Crystal & Space group & System & Method & Remark & Result \\
\hline
(11-20) Y4AgHg2In surface & #166 & 7.8 Å thick film & r2SCAN & - & density of states within about 0.2 eV of the Fermi energy 0.885 states/eV per atom \\
(110) NbRu2Al surface & #123 & 6.6 Å thick film & PBE & - & density of states within about 0.2 eV of the Fermi energy 0.791 states/eV per atom \\
(11-20) NiHI surface & #194 & 6.6 Å thick film & PBE & doubtful & density of states within about 0.2 eV of the Fermi energy 0.442 states/eV per atom \\
ordered Hf0.5Ti0.5N & #123 & - & PBEsol & - & density of states within about 0.2 eV of the Fermi energy 0.381 states/eV per atom; ⟨vF⟩ 7.807 10⁵ m/s \\
Th3Ge2 & P4/mbm & (101) surface, 3.6 Å film & r2SCAN & - & density of states within about 0.2 eV of the Fermi energy 1.239 states/eV per atom \\
(100) ordered Si1.5Ge0.5C surface & #119 & 6.5 Å thick film & PBEsol & - & density of states within about 0.2 eV of the Fermi energy 0.200 states/eV per atom \\
rock-salt HfN & Fm-3m & (001) surface, 9.1 Å film & PBE & - & density of states within about 0.2 eV of the Fermi energy 0.450 states/eV per atom \\
HfSeTe & #156 & two-dimensional structure, 4 layers thick & optB88-vdW & - & density of states within about 0.2 eV of the Fermi energy 0.190 states/eV per atom \\
(100) tetragonal Nb4N3 surface & - & 4.4 Å thick film & PBEsol & - & density of states within about 0.2 eV of the Fermi energy 0.554 states/eV per atom \\
(100) B27 titanium monosilicide surface & - & 6.5 Å thick film & LDA & doubtful & density of states within about 0.2 eV of the Fermi energy 0.615 states/eV per atom \\
W2Ag & P-3m1 & (11-20) surface, 11.6 Å film & LDA & - & density of states within about 0.2 eV of the Fermi energy 0.815 states/eV per atom \\
Sr2CuO3 (distrontium cuprate) & #71 & (001) slab, 12.5 Å thick film & PBE & doubtful & density of states within about 0.2 eV of the Fermi energy 0.112 states/eV per atom \\
InGaNAs & #160 & - & LDA & - & density of states within about 0.2 eV of the Fermi energy 0.101 states/eV per atom \\
(110) Mo2CoS4 surface & #12 & 9.2 Å thick film & PBE & - & density of states within about 0.2 eV of the Fermi energy 0.623 states/eV per atom \\
(010) ordered PdSi0.5Ge0.5 surface & #26 & 18.5 Å thick film & PBEsol & - & density of states within about 0.2 eV of the Fermi energy 0.387 states/eV per atom \\
CuInTe2 (copper indium telluride) & #12 & (010) slab, 8.3 Å thick film & PBEsol & - & density of states within about 0.2 eV of the Fermi energy 0.543 states/eV per atom \\